Calculated properties

Crystal, Case, Method, Remark, "Binding energy relative to 2 separated F interstitials 6.3 Å deep in amorphous InGaZnO4 (positive for binding), with the Fermi level at the a-InGaZnO4 VBM [eV]", "E_B (bound if positive) relative to 2 separate interstitial F atoms at 6.3 Å in a-InGaZnO4, for E_F = E_midgap(a-InGaZnO4) [eV]"
complex of one oxygen vacancy and 2 fluorine atoms near the a-Al2O3/a-InGaZnO4 interface, 0.2 Å into the amorphous InGaZnO4 from interface 1, hybrid DFT (HSE06), one site in one model; a lower structure may be missing; not checked against measurements, 4.31, 1.68